Formula, Functional, Result
film of TiN(100) on Rh₂S₃(100), r2SCAN+rVV10, shortest interatomic distance across the interface 2.50 Å; interface dipole barrier -2.20 eV
"film of Al(111) on B(101̄1), coincidence cell 2", r2SCAN+rVV10, shortest interatomic distance across the interface 2.13 Å; interface dipole barrier -0.586 eV
film of SrPd₂(110) on CuBSe₂(101), r2SCAN+rVV10, shortest interatomic distance across the interface 2.44 Å; interface dipole barrier -0.551 eV
film of Ba₃Nb₂O₈(0001) on 4H SiC(0001)A, r2SCAN+rVV10, shortest interatomic distance across the interface 1.86 Å
film of WSi₂(001) on Cu₂SiS₃(010), r2SCAN+rVV10, shortest interatomic distance across the interface 2.18 Å; interface dipole barrier -0.421 eV
"film of TiN(100) on NaBr(100), coincidence cell 2", r2SCAN+rVV10, shortest interatomic distance across the interface 2.96 Å; interface dipole barrier 0.217 eV
film of Ta(110) on TiO₂(101) (I4₁/amd), r2SCAN+rVV10, shortest interatomic distance across the interface 1.96 Å; interface dipole barrier -0.0247 eV
film of YB₁₂(100) on ZnGa₂Se₄(100), r2SCAN+rVV10, shortest interatomic distance across the interface 2.06 Å; interface dipole barrier -1.93 eV
film of tetragonal YSi₂(001) on BiSe₂(100), r2SCAN+rVV10, shortest interatomic distance across the interface 2.26 Å; interface dipole barrier -0.635 eV
film of Hf₃Te₂(001) on NdNbO₄(110), r2SCAN+rVV10, shortest interatomic distance across the interface 3.08 Å; interface dipole barrier 0.0226 eV
film of Ag(110) on CaB₂O₄(001), r2SCAN+rVV10, shortest interatomic distance across the interface 2.45 Å; interface dipole barrier 1.07 eV
R-3m Ti5Al2C3(0001) on R-3m CdCN2(01-12), r2SCAN+rVV10, shortest interatomic distance across the interface 2.10 Å; interface dipole barrier 1.22 eV
film of BaNb₄O₆(001) on CdTe(100), r2SCAN+rVV10, shortest interatomic distance across the interface 2.44 Å; interface dipole barrier -0.849 eV
Pm-3m FeNi3(110) on P63mc AlN(11-20), r2SCAN+rVV10, shortest interatomic distance across the interface 1.97 Å; interface dipole barrier 0.0433 eV
"film of CaPtO₃(001) on ScN(100), coincidence cell 2", r2SCAN+rVV10, shortest interatomic distance across the interface 2.05 Å
film of Co₂Si(101) on Ca₃PN(110), r2SCAN+rVV10, shortest interatomic distance across the interface 1.72 Å; interface dipole barrier 2.84 eV